First-principles data

According to HSE06, the (100) surface of RbKCdO2 [I4mm] (8.0 Å film) has a calculated lowest direct bandgap of 2.507 eV.
According to vdW-DF3-opt2, Sr4Bi2O [I4mm] has a calculated lowest direct bandgap of 0.986 eV.
At the PBEsol level, the (11-20) face of NaGeBiTe3 [P3m1] (10.8 Å film) shows a calculated lowest direct bandgap of 0.743 eV.
At the HSE06 level, the (100) surface of Na2CdGeO4 [I-4] (12.8 Å film) shows a calculated lowest direct bandgap of 3.117 eV.